Computed values

Within r2SCAN+SOC, the (110) surface of tetragonal Hf3RuZn2 (space group No. 123) (6.9 Å thick film) is found to have a N(E) within ~0.2 eV of EF of 0.954 states/eV per atom.
Hf2PtSe4TeS (space group Cm) was studied in HSE06+D3, where its average volume per atom equals 24.3 A^3/atom.
The (311) surface of L12 Ni3Si (6.3 Å thick film) was studied in PET-OMat-S (machine-learned potential), where its surface energy per unit area equals 2.24 J/m^2.
Within DFT (r2SCAN), a Cl substitutional on S (site 2 of 3) in trigonal ordered Mg0.5Cd0.5S0.75Se0.25 (space group No. 156) (substitution level 1/12) is found to have a unit cell dimension a of 4.162 Å, a lattice parameter c of 13.57 Å, a doped-site bond distance d_avg, averaged over the 4 nearest neighbours of 2.739 Å and a change in average atomic volume of 2.329 %.
Within DFT (r2SCAN), the (11-20) surface of trigonal SrGaSiH (space group No. 156) (4.2 Å thick film) is found to have an ionisation energy of 3.91 eV.
Within r2SCAN+SOC, the (10-10) surface of rhombohedral LaIr2PdAl4 (space group No. 166) (4.9 Å thick film) is found to have an E_vac − EF of 3.77 eV.
Within MACE-MPA-0 (machine-learned potential), a neutral Ga antisite on the Mg site (13-fold site) in hexagonal Mg6CuGa2 (space group No. 189) (27-atom host supercell, chemical potentials taken from the elemental phases) is found to have a defect formation enthalpy ΔHf of 0.16 eV.
Within hybrid DFT (HSE06), the (111) surface of Mg3Ga (space group Pm-3m) (12.5 Å film) (remark: doubtful: it includes the strain energy of another functional's geometry) is found to have a surface energy per unit area of 0.56 J/m^2.
Within hybrid DFT (HSE06), hexagonal VS (space group No. 187) is found to have a N(E) within ~0.2 eV of EF of 0.549 states/eV per atom and a mean Fermi velocity ⟨vF⟩ of 4.588 10⁵ m/s.
An Ag substitutional on Zn in zinc-blende ZnS (substitution level 1/27) was studied in DFT (r2SCAN) (remark: doubtful), where its net magnetic moment of the simulation cell (spin only) equals 0.250 μ_B and its max. atomic spin moment ms equals 0.045 μ_B.
Within DFT (PBEsol), alpha-Li2IrO3 (space group C2/m) is found to have a lowest optical phonon frequency at Γ (imaginary shown as negative) of 78.35 1/cm.
Within DFT (r2SCAN), a Ga substitutional on Zn in hexagonal BaNi3Zn2 (space group No. 191) (x_Ga = 8.33%) is found to have a N(E) within ~0.4 eV of EF of 0.472 states/eV per atom.
The (001) surface of scheelite-type LiBiF4 (8.4 Å thick film) was studied in hybrid DFT (HSE06), where its average nearest-neighbor distance equals 1.969 Å, its film thickness t from the outermost nuclear positions equals 7.265 Å and its min. internuclear distance equals 1.851 Å.
La2PdCuGe2 (space group P-6m2) was studied in r2SCAN+SOC, where its N(E) within ~0.4 eV of EF equals 0.533 states/eV per atom.
Within r2SCAN+D3(BJ), a neutral Li interstitial in orthorhombic KAuO2 (space group No. 63) (48-atom host supercell, chemical potentials taken from the elemental phases) (remark: doubtful: it includes the strain energy of another functional's geometry) is found to have a defect formation enthalpy ΔHf of -0.83 eV.
A 2D sheet of monoclinic ordered In0.5Ga0.5Se0.75Te0.25 (space group No. 6) (1 monolayer) was studied in rVV10, where its E_form equals -0.38 eV atom⁻¹.
monoclinic Rh3ReAs4 (space group No. 6) was studied in DFT (PBEsol), where its unit cell dimension a equals 5.656 Å, its b-axis lattice constant equals 3.501 Å, its lattice parameter c equals 6.209 Å, its density equals 10.73 g cm⁻³, its average nearest-neighbor distance equals 2.444 Å and its average distance from Re to its 10 nearest neighbors equals 2.704 Å.
A Bi substitutional on Si (site 2 of 2) in triclinic AuSiAs (space group No. 1) (substitution level 1/12) was studied in PET-MAD-S 1.6 (machine-learned potential), where its substitution energy E_sub equals 0.84 eV.
monoclinic Al3In2NAs3Sb (space group No. 8) was studied in DFT (r2SCAN), where its mixing enthalpy with respect to Cm Al5NAs3Sb and Cm In5NAs3Sb equals 18.66 meV atom⁻¹.
A neutral B interstitial in Ba2MoO4 (space group I4/mmm) (35-atom cell, from the pure elements) was studied in hybrid DFT (HSE06) (remark: doubtful: it includes the strain energy of another functional's geometry), where its defect formation enthalpy ΔHf equals 7.29 eV.
Within HSE12s, the (110) surface of triclinic Cs2ThH2S4 (space group No. 2) (6.5 Å thick film) is found to have a conduction band minimum below the vacuum level of 1.87 eV.
rhombohedral Sc3InO (space group No. 166) was studied in DFT (r2SCAN), where its N(E) within ~0.4 eV of EF equals 0.691 states/eV per atom.
The (100) surface of orthorhombic Co2Pd2Ni3 (space group No. 44) (6.4 Å thick film) was studied in DFT (PBEsol), where its E_vac − EF equals 4.58 eV.
Neutral interstitial Si in orthorhombic CaLaGaSi (space group No. 38) (28-atom simulation cell) was studied in DFT (r2SCAN), where its maximum displacement of a host atom from its unrelaxed position equals 0.590 Å.